{"formula": "CdInPS", "sg": "P3m1", "case": "temperature: 300", "xc": "Boltzmann equation in r2SCAN", "mean lattice thermal conductivity in r2SCAN at 300 K [W/(m K)]": 19.8, "lattice thermal conductivity in its worst direction at 300 K by the Boltzmann equation in r2SCAN [W/(m K)]": 19.22, "ratio of the best direction's lattice thermal conductivity to the worst's at 300 K by the Boltzmann equation in r2SCAN": 1.05, "mean width of the phonons, as a share of their frequency, at 300 K by the Boltzmann equation in r2SCAN [%]": 0.60, "share of the lattice thermal conductivity that is tunnelling between modes at 300 K by the Boltzmann equation in r2SCAN [%]": 0.12}
{"formula": "MnTiGeO5", "sg": "Pnma", "xc": "r2SCAN+U", "energy of formation [eV/atom]": -2.48}
{"formula": "Zn4GeO6", "sg": "P3", "xc": "DFT (r2SCAN)", "volume [Å³/atom]": 13.1}
{"formula": "TiV2O7", "sg": "Pa-3", "xc": "r2SCAN+U", "volume [Å³/atom]": 15.8}
{"formula": "YAl3(BO3)3(OH)3", "sg": "R3", "xc": "HSE06 with spin-orbit coupling", "computed band gap [eV]": 7.77}
{"formula": "MgSn3Se4S2Cl2", "sg": "P-3m1", "case": "temperature: 300", "xc": "Boltzmann equation in r2SCAN+rVV10", "mean lattice thermal conductivity at 300 K by the Boltzmann equation in r2SCAN [W/(m K)]": 6.66, "lattice thermal conductivity in its worst direction at 300 K by the Boltzmann equation in r2SCAN [W/(m K)]": 0.64, "ratio of the lattice thermal conductivity in r2SCAN with dispersion forces at 300 K in the best direction to that in the worst": 15.0, "mean width of the phonons, as a share of their frequency, in r2SCAN with dispersion forces at 300 K [%]": 2.2, "share of the lattice thermal conductivity that is tunnelling between modes at 300 K by the Boltzmann equation in r2SCAN [%]": 2.11}
{"formula": "HgS", "sg": "C2/c", "case": "temperature: 900, bands: hse06, carriers: electrons, doping: 19", "xc": "AMSET without the carriers' screening of phonons (r2SCAN's bands fitted to HSE06's, with spin-orbit coupling)", "mobility of electrons at 900 K by AMSET [cm²/(V s)]": 10, "mobility of electrons at 900 K by AMSET along the second-best axis [cm²/(V s)]": 8, "share of polar phonons in the pure crystal's scattering of electrons at 900 K [%]": 97, "rate at which polar phonons scatter electrons in the pure crystal at 900 K [per ps]": 375.1, "mobility with 10¹⁹ electrons per cm³ at 900 K by AMSET [cm²/(V s)]": 9, "conductivity with 10¹⁹ electrons per cm³ at 900 K by AMSET [S/cm]": 15}
{"formula": "PrCd3P3", "sg": "P63/mmc", "xc": "DFT (r2SCAN)", "density [g/cm³]": 5.62, "energy above competing phases [meV/atom]": -20}
{"formula": "Rh3GaBi2", "sg": "P-62m", "xc": "DFT (r2SCAN)", "net moment [μB/atom]": 0.00}
{"formula": "Mg3NiO4", "sg": "R-3m", "case": "temperature: 300", "xc": "Boltzmann equation in r2SCAN+U", "mean width of the phonons, as a share of their frequency, at 300 K by the Boltzmann equation in r2SCAN+U [%]": 0.90, "share of the lattice thermal conductivity that is tunnelling between modes at 300 K by the Boltzmann equation in r2SCAN+U [%]": 2.03}
{"formula": "CaNiO2", "sg": "R-3m", "xc": "r2SCAN+U", "largest atomic moment [μB]": 1.70, "magnetisation [T]": 0.00, "lead of parallel spins over the best other order [meV per magnetic atom]": -1}
{"formula": "KAg2PS4", "sg": "I-42m", "case": "gap: HSE06, wavelength: 193, period: 100, width: 30, height: 150", "xc": "r2SCAN with the gap of HSE06, with independent particles", "film's refractive index n at 193 nm": 2.18, "film's extinction coefficient k at 193 nm": 1.50}
{"formula": "ScSbO4", "sg": "P21/c", "case": "temperature: 300", "xc": "Boltzmann equation in PET-MAD, on a structure that the potential relaxed and DFT didn't", "share of the lattice thermal conductivity that is tunnelling between modes at 300 K by the Boltzmann equation in a learned potential [%]": 1.61, "share of the heat-carrying phonons' scattering that is by four-phonon collisions at 300 K by the Boltzmann equation in a learned potential [%]": 3.1, "free path beyond which half of the heat is carried at 300 K by the Boltzmann equation in a learned potential [nm]": 59.2, "lattice thermal conductivity along a at 300 K by the Boltzmann equation in a learned potential [W/(m K)]": 19.84, "lattice thermal conductivity along b at 300 K by the Boltzmann equation in a learned potential [W/(m K)]": 19.90, "lattice thermal conductivity along c at 300 K by the Boltzmann equation in a learned potential [W/(m K)]": 22.89}
{"formula": "AgBr", "sg": "P4/nmm", "measured": "AgBr (Fm-3m): formation enthalpy = -24 kcal/mol (298 K)", "xc": "r2SCAN+rVV10", "energy of formation [eV/atom]": -0.39}
{"formula": "K2SnTeO6", "sg": "R3", "xc": "hybrid DFT (HSE06)", "computed least direct gap [eV]": 4.56, "density [g/cm³]": 4.49, "energy above competing phases [meV/atom]": 7}
{"formula": "BaRu3O6", "sg": "Cmcm", "case": "(001) surface plane", "xc": "DFT (r2SCAN)", "ionization energy [eV]": 1.13}
{"formula": "WBO4", "sg": "I41/amd", "case": "start: HSE06", "xc": "G0W0@HSE06", "band gap by G0W0 from HSE06 [eV]": 2.21, "least direct gap within one spin by G0W0 from HSE06 [eV]": 2.97, "splitting of the conduction edge between the spins by G0W0 from HSE06 [eV]": 0.00, "splitting of the valence edge between the spins by G0W0 from HSE06 [eV]": 0.00}
{"formula": "TaNiGe", "sg": "Pnma", "case": "(210) surface plane, NSP calculation", "xc": "DFT (r2SCAN)", "work function [eV]": 4.60}
{"formula": "Rb5Ge2H4", "sg": "P-1", "xc": "DFT (r2SCAN)", "least plasma energy over polarisations [eV]": 0.98, "ratio of the second-greatest to the greatest of the three principal plasma energies": 0.89, "share of sunlight that a flat surface absorbs [%]": 58, "transmittance of daylight through a film 200 nm thick [%]": 13, "plasmonic quality −ε1/ε2 at 555 nm": 0.00, "reflectance at 555 nm [%]": 6}
{"formula": "La6Al14Sn20Sb19", "sg": "P-3m1", "xc": "DFT (r2SCAN)", "density [g/cm³]": 5.13, "energy above competing phases [meV/atom]": 36, "cohesive energy [eV/atom]": 3.57, "states at Fermi level [per eV per atom]": 0.09}
{"formula": "Hf3Ge", "sg": "P42/n", "xc": "DFT (r2SCAN)", "spin polarisation of the current, negative for the minority spin [%]": 0.00, "lowest plasma frequency of any direction [eV]": 1.22, "highest plasma frequency of any direction [eV]": 2.51, "resistivity times mean free path [10⁻¹⁶ Ω m²]": 31.4, "resistivity times mean free path, along the best axis [10⁻¹⁶ Ω m²]": 16.7, "resistivity times mean free path, along the worst axis [10⁻¹⁶ Ω m²]": 55.9}
{"formula": "In2Te3", "sg": "R-3m", "measured": "In2Te3 (F-43m): formation enthalpy = -47.4 kcal/mol (298 K, combustion calorimetry)", "xc": "HSE06+D3", "energy of formation [eV/atom]": -0.34}
{"formula": "Y4AsSe3", "sg": "P63/mmc", "xc": "DFT-PBEsol", "density [g/cm³]": 5.85, "energy above competing phases [meV/atom]": 53, "states at Fermi level [per eV per atom]": 0.46}
{"formula": "Ba2Ag", "sg": "R-3m", "xc": "r2SCAN+rVV10", "volume [Å³/atom]": 49.5}
{"formula": "monoclinic AlNbO4", "sg": "C2/m", "xc": "Meep, on r2SCAN with the gap of HSE06", "wire-grid extinction ratio at 193 nm [dB]": 34.7, "wire-grid transmittance at 193 nm [%]": 19}
{"formula": "AgCuB2Se4", "sg": "I-4", "xc": "DFT (r2SCAN)", "shear modulus [GPa]": 35, "Young's modulus [GPa]": 92}
{"formula": "Rb3Ca2VMo2O12", "sg": "C2", "xc": "DFT (r2SCAN)", "energy of formation [eV/atom]": -2.60}
{"formula": "Cs3KPd2C4", "sg": "Cm", "case": "temperature: 300", "xc": "Boltzmann equation in PET-MAD, on a structure that the potential relaxed and DFT didn't", "mean lattice thermal conductivity at 300 K by the Boltzmann equation in a learned potential [W/(m K)]": 1.99, "lattice thermal conductivity in its best direction at 300 K by the Boltzmann equation in a learned potential [W/(m K)]": 4.92, "lattice thermal conductivity in its worst direction at 300 K by the Boltzmann equation in a learned potential [W/(m K)]": 0.52, "ratio of the best direction's lattice thermal conductivity to the worst's at 300 K by the Boltzmann equation in a learned potential": 9.56, "mean lattice thermal conductivity with one isotope of each element at 300 K by the Boltzmann equation in a learned potential [W/(m K)]": 2.17, "mean width of the phonons, as a share of their frequency, at 300 K by the Boltzmann equation in a learned potential [%]": 6.02}
{"formula": "LiSiB", "sg": "P63mc", "xc": "DFT (r2SCAN)", "bulk modulus [GPa]": 119}
{"formula": "Ti2Nb3B2", "sg": "Pmmn", "case": "spin-orbit: if heavy", "xc": "isotropic Eliashberg theory in r2SCAN", "superconducting temperature by isotropic Eliashberg theory [K]": 7.5}
{"formula": "SnGeSeS", "sg": "Pmc21", "xc": "strained cells' levels (r2SCAN, without spin-orbit coupling)", "electrons' deformation potential [eV]": 2.1}
{"formula": "Ca2Pb3O8", "sg": "C2/m", "xc": "DFT (r2SCAN)", "net moment [μB/atom]": 0.00}